When the reaction Ru(PhEt)(chd)* + O* → Ru(cyclo[C(CHCH3)CHCHCHCHCH])(chd)* + OH* on Ru(0001) (PhEt: ethylbenzene, chd: 1,3-cyclohexadiene) is calculated with harmonic transition-state theory on RPBE//rev-vdW-DF2 (remark: an adsorbate's ring lies on the surface, and has nearly left its metal), the log10 of the reverse reaction rate per site in s⁻¹ at unit coverages and 300 °C is -5.8.

When HCl* dissociation to Cl* + H* on Cl-precovered (5.6 nm⁻²) Al-terminated RuAl(100) (periodic surface cell of 1.07 square nanometres) is calculated with harmonic transition-state theory on rev-vdW-DF2 (remark: this method missed its lab check on clean surfaces' barriers; the search may have missed a lower arrangement of the layer), the log10 of the reverse reaction rate per site in s⁻¹ at unit coverages and 300 °C is 0.9.

We ran harmonic transition-state theory on r²SCAN+rVV10//rev-vdW-DF2 on the reaction SiI$_{3}$OCH(CH$_{2}$N(CH$_{3}$)$_{2}$)(CH$_{3}$)* → dmap* + SiI$_{3}$* on Ni/Si-terminated NiSi(010) (axes b < a < c) (dmap: 1-dimethylamino-2-propoxide) (remark: the same calculation in rev-vdW-DF2 missed its lab check on barriers; an adsorbate has partly split; the path may rise further; it probably has a faster way to split; only an estimate, as no saddle converged) and found that its log10 of the reverse reaction rate per site in s⁻¹ at unit coverages and 300 °C is -5.3.

When the reaction SiH3CH3* → CH3* + SiH3* on Ru/Si-terminated CsCl-type RuSi(110) precovered with 2.1 tmm per nm² (0.97 nm² cell, tmm: trimethylenemethane) is calculated with harmonic transition-state theory on rev-vdW-DF2 (remark: this method missed its lab check on clean surfaces' barriers; the surface itself rearranges), the log10 of the reverse reaction rate per site in s⁻¹ at unit coverages and 300 °C is -2.6 and the log10 of the reactive sticking coefficient at 300 °C, neglecting site blocking by the layer is -8.9.

We ran harmonic transition-state theory on optB88-vdW//rev-vdW-DF2 on Ni(tmeda)Cl$_{2}$* + AlI$_{2}$* -> Ni(tmeda)Cl* + AlClI$_{2}$* on the Al-terminated (100) surface of NiAl (tmeda: tetramethylethylenediamine) (remark: the same calculation in rev-vdW-DF2 missed its lab check on barriers; the barrier may be far too high, as the path may not begin at the reactant's lowest pose; only an estimate, as no saddle converged; further bonds break past the saddle) and found that its log10 of the reverse reaction rate per site in s⁻¹ at unit coverages and 300 °C is 2.4.

We ran harmonic transition-state theory on rev-vdW-DF2 on decomposition of adsorbed Mo(PF$_{3}$)$_{6}$ to adsorbed Mo(PF$_{3}$)$_{5}$ and adsorbed PF$_{3}$ on Mo(110) with 6.8 preadsorbed O atoms per nm² (periodic surface cell of 1.75 square nanometres) (remark: this method missed its lab check on clean surfaces' barriers; a bond is so stretched that an adsorbate may be little more than its pieces) and found that its log10 of the reverse reaction rate per site in s⁻¹ at unit coverages and 300 °C is -5.3.

We ran harmonic transition-state theory on RPBE//rev-vdW-DF2 on the reaction SiH2Cl2* → SiHCl2* + H* on Si-terminated NbSi2(10-12) precovered with 5.2 I per nm² (1.53 nm² cell) (remark: the layer rearranges into a higher form than its reference, and a lower one may exist; the barrier may be far too high, as the top wasn't joined to the reactant; no saddle, as the path falls straight to the products) and found that its log10 of the reverse reaction rate per site in s⁻¹ at unit coverages and 300 °C is 5.3.

We ran harmonic transition-state theory on optB88-vdW//rev-vdW-DF2 on the reaction Cu(dmap)2* → Cu(dmap)* + dmap* on Al/Cu-terminated θ-CuAl2(101) (dmap: 1-dimethylamino-2-propoxide) (remark: the same calculation in rev-vdW-DF2 missed its lab check on barriers; it probably has a faster way to split) and found that its log10 of the reverse reaction rate per site in s⁻¹ at unit coverages and 300 °C is -0.3 and its log10 of the reactive sticking coefficient at 300 °C is 0.0.

We ran harmonic transition-state theory on RPBE//rev-vdW-DF2 on the reaction SiH3CH3* → CH3* + SiH3* on Si-terminated CoSi2(111) precovered with 5.4 CH3 per nm² (periodic surface cell of 1.12 square nanometres) (remark: the surface itself rearranges; the layer rearranges into a lower form than its reference) and found that its log10 of the reverse reaction rate per site in s⁻¹ at unit coverages and 300 °C is -10.3.

When the reaction W(CH3)* → W* + CH3* on Si-terminated tetragonal WSi2(112) precovered with 4.8 CH per nm² (periodic surface cell of 1.24 square nanometres) is calculated with harmonic transition-state theory on optB88-vdW//rev-vdW-DF2 (remark: the same calculation in rev-vdW-DF2 missed its lab check on clean surfaces' barriers; the layer rearranges into a higher form than its reference, and a lower one may exist; the surface itself rearranges; only an estimate, as no saddle converged), the log10 of the reverse reaction rate per site in s⁻¹ at unit coverages and 300 °C is 0.3.

When splitting of Mo(CH$_{3}$NCH$_{2}$)* into Mo* and CH$_{3}$NCH$_{2}$* on Si-terminated Mo$_{3}$Si(110) precovered by 17.7 Si per square nanometre (periodic surface cell of 1.35 square nanometres) is calculated with harmonic transition-state theory on r²SCAN+rVV10//rev-vdW-DF2 (remark: the same calculation in rev-vdW-DF2 missed its lab check on clean surfaces' barriers; the surface itself rearranges; an adsorbed state may be short-lived; the barrier may be too high, as the path starts above the reactants' lowest state; the search may have missed a lower arrangement of the layer; only an estimate, as no saddle converged), the log10 of the reverse reaction rate per site in s⁻¹ at unit coverages and 300 °C is -2.4.

When the reaction Hf(cyclo[C(CH2)CHCHCHCH])(CH3O)(MeCp)(CH3)* → Hf(CH3O)(MeCp)(CH3)* + cyclo[C(CH2)CHCHCHCH]* on Hf/N-terminated HfN(100) is calculated with harmonic transition-state theory on rev-vdW-DF2 (remark: this method missed its lab check on barriers; the saddle has no imaginary mode on a rigid slab), the log10 of the reverse reaction rate per site in s⁻¹ at unit coverages and 300 °C is 6.4.

When the elementary step Mo(CO)5* + * → Mo(CO)4* + CO* on Si-terminated Mo5Si3(110) is calculated with harmonic transition-state theory on r²SCAN+rVV10//rev-vdW-DF2 (remark: the same calculation in rev-vdW-DF2 missed its lab check on barriers), the log10 of the reverse reaction rate per site in s⁻¹ at unit coverages and 300 °C is -1.1.

When the reaction Si2H6* → 2 SiH3* on Co/Si-terminated CoSi(100) precovered with 2.6 acac per nm² (1.56 nm² cell, acac: acetylacetonate) is calculated with harmonic transition-state theory on r²SCAN+rVV10//rev-vdW-DF2 (remark: the same calculation in rev-vdW-DF2 missed its lab check on clean surfaces' barriers; the barrier may be too high, as the path starts above the reactants' lowest state; the slab's lower magnetic state isn't used), the log10 of the reverse reaction rate per site in s⁻¹ at unit coverages and 300 °C is -0.4 and the log10 of the reactive sticking coefficient at 300 °C, neglecting site blocking by the layer is -10.1.

When the reaction CuH* + H* → Cu* + H2* on Al/Cu-terminated η2-CuAl(001) (axes b < c < a) is calculated with harmonic transition-state theory on optB88-vdW//rev-vdW-DF2 (remark: the same calculation in rev-vdW-DF2 missed its lab check on barriers; the saddle is only one stage's, and another may be higher; DFT didn't follow the whole path), the log10 of the reverse reaction rate per site in s⁻¹ at unit coverages and 300 °C is 9.9.

We ran harmonic transition-state theory on RPBE//rev-vdW-DF2 on splitting of SiCl(CH$_{3}$)$_{3}$* into co-products SiCl(CH$_{3}$)$_{2}$* and CH$_{3}$* on the (110) face of tungsten (remark: the path may rise further; a lower path, on which other bonds change too, may exist; only an estimate, as no saddle converged; further bonds break past the saddle) and found that its log10 of the reverse reaction rate per site in s⁻¹ at unit coverages and 300 °C is -3.1 and its log10 of the reactive sticking coefficient at 300 °C is -15.7.

When the reaction Ir(MeCp)(cod)* + O* → Ir(cyclo[CCH2CH2CHCHCH2CH2CH])(MeCp)* + OH* on Ir(100) (cod: 1,5-cyclooctadiene) is calculated with harmonic transition-state theory on rev-vdW-DF2 (remark: this method missed its lab check on barriers; an adsorbate's ring lies on the surface, and has nearly left its metal; a lower path, on which other bonds change too, may exist), the log10 of the reverse reaction rate per site in s⁻¹ at unit coverages and 300 °C is -20.6.

We ran harmonic transition-state theory on RPBE//rev-vdW-DF2 on the loss of one H atom from adsorbed CH$_{3}$CH$_{2}$CH$_{3}$ to the Rh(100) surface, leaving CH$_{3}$CH$_{2}$CH$_{2}$* and H* and found that its log10 of the reverse reaction rate per site in s⁻¹ at unit coverages and 300 °C is 8.7 and its log10 of the reactive sticking coefficient at 300 °C is -10.7.

We ran harmonic transition-state theory on optB88-vdW//rev-vdW-DF2 on the reaction SiH3CH3* → SiH2CH3* + H* on Ni-terminated δ-Ni2Si(100) (axes b < a < c) precovered with 2.9 PF3 per nm² (1.05 nm² cell) (remark: the same calculation in rev-vdW-DF2 missed its lab check on clean surfaces' barriers; the layer rearranges into a higher form than its reference, and a lower one may exist) and found that its log10 of the reverse reaction rate per site in s⁻¹ at unit coverages and 300 °C is 8.0 and its log10 of the reactive sticking coefficient at 300 °C, neglecting site blocking by the layer is 0.0.

When Rh(C$_{2}$H$_{4}$)$_{2}$* → Rh(C$_{2}$H$_{4}$)* + C$_{2}$H$_{4}$* on Al(CH$_{3}$)-precovered (4.0 nm⁻²) Al/Rh-terminated RhAl(110) (periodic surface cell of 1.01 square nanometres) is calculated with harmonic transition-state theory on rev-vdW-DF2 (remark: this method missed its lab check on clean surfaces' barriers; the layer rearranges into a lower form than its reference), the log10 of the reverse reaction rate per site in s⁻¹ at unit coverages and 300 °C is -0.6.

We ran harmonic transition-state theory on rev-vdW-DF2 on the reaction TaCp(CO)2* → TaCp(CO)* + CO* on N-terminated ε-TaN(10-11) (remark: this method missed its lab check on barriers) and found that its log10 of the reverse reaction rate per site in s⁻¹ at unit coverages and 300 °C is 8.3.

When the surface reaction Ni(CO)$_{4}$* + O* ⟶ Ni(CO)$_{3}$* + CO$_{2}$* on the Ni(111) slab is calculated with harmonic transition-state theory on RPBE//rev-vdW-DF2 (remark: the barrier may be far too high, as the path may not begin at the reactant's lowest pose; the path's real top is probably higher; only an estimate, as no saddle converged), the log10 of the reverse reaction rate per site in s⁻¹ at unit coverages and 300 °C is 0.2.

When I loss from SiH$_{2}$I$_{2}$* to give SiH$_{2}$I* and I* on the Si-terminated (10-12) facet of TaSi$_{2}$ already carrying 9.2 Cl adatoms per nm² (periodic surface cell of 1.53 square nanometres) is calculated with harmonic transition-state theory on rev-vdW-DF2 (remark: this method missed its lab check on clean surfaces' barriers; the surface itself rearranges; the layer rearranges into a higher form than its reference, and a lower one may exist; the layer has a lower arrangement that the search missed; the barrier may be too high, as the path starts above the reactants' lowest state; counts from the reactant's rearranged layer; the top may be too high, as its layer is in a higher form than the reactant's; may include a further rebuilding of the surface; the layer is metastable; DFT didn't follow the whole path), the log10 of the reverse reaction rate per site in s⁻¹ at unit coverages and 300 °C is 0.1.

We ran harmonic transition-state theory on optB88-vdW//rev-vdW-DF2 on the reaction Si3H8* → SiH3SiH2* + SiH3* on Si-terminated tetragonal MoSi2(112) precovered with 3.6 (Cp) per nm² (periodic surface cell of 1.65 square nanometres) (remark: the same calculation in rev-vdW-DF2 missed its lab check on clean surfaces' barriers; the layer rearranges into a higher form than its reference, and a lower one may exist; the barrier may be too high, as the path starts above the reactants' lowest state; the search may have missed a lower arrangement of the layer) and found that its log10 of the reverse reaction rate per site in s⁻¹ at unit coverages and 300 °C is 0.7.

When the reaction Pt(CH2)(CH3)(CO)2* → Pt(CH3)(CO)2* + CH2* on Pt(111) is calculated with harmonic transition-state theory on rev-vdW-DF2 (remark: this method missed its lab check on barriers; a ligand is bound by another atom than usual; the barrier may be far too high, as the path may not begin at the reactant's lowest pose), the log10 of the reverse reaction rate per site in s⁻¹ at unit coverages and 300 °C is 8.7.

We ran harmonic transition-state theory on optB88-vdW//rev-vdW-DF2 on the reaction HI* + O* → OH* + I* on Si/Ti-terminated Ti5Si3(0001) (remark: the same calculation in rev-vdW-DF2 missed its lab check on barriers; the program warned about an electronic state; the barrier may be far too high, as the path may not begin at the reactant's lowest pose) and found that its log10 of the reverse reaction rate per site in s⁻¹ at unit coverages and 300 °C is 0.0.

We ran harmonic transition-state theory on RPBE//rev-vdW-DF2 on the reaction SiH3CH3* → SiH2CH3* + H* on Si-terminated MnP-type RhSi(011) (axes b < a < c) precovered with 8.8 Cl per nm² (1.58 nm² cell) (remark: may be too fast, as any rise to the separated fragments isn't counted) and found that its log10 of the reverse reaction rate per site in s⁻¹ at unit coverages and 300 °C is 6.1.